DFT results

Compound, Symmetry, System, Theory, Remark, Result
BaCaSi4, "P-3m1, trigonal", -, PBEsol, -, bulk resistivity at room temperature 23.9 micro-ohm cm
Mn3Co4Ge2, "P-3m1, trigonal", -, r2SCAN, -, "near-Fermi-level density of states (DOS, window half-width ≈ 0.2 eV) 0.476 states/eV per atom; degree of spin polarisation around EF 0.88 %; Hill shear modulus 81.48 GPa; E_VRH 204.4 GPa; elastic constant C11 246.6 GPa; elastic constant C12 80.48 GPa"
Sc3In3GaN7, "R3m, rhombohedral", -1% isotropic strain within the (0001) plane, PBEsol, doubtful, ⟨ε∞⟩ 10.17; isotropically averaged refractive index n(λ → ∞) 3.188
MgAg2Al2, C2/m, at 4.5 GPa, PBEsol, without LO-TO splitting, highest-frequency Γ mode without LO–TO splitting 363 1/cm
Cs5AuO2Te, "P4/mmm, tetragonal", -, GAM, -, electron effective mass 0.55 m_e
GeSi3O8, "Cmmm, orthorhombic", -, r2SCAN, -, mean atomic volume 8.2 Å³/atom
CaMgZnWO6, "R3, rhombohedral", -, r2SCAN, -, total (electronic + ionic) dielectric constant 22.0
Zr4C5, "I4/m, tetragonal", -, PBEsol, without LO-TO splitting, highest-frequency Γ mode without LO–TO splitting 560 1/cm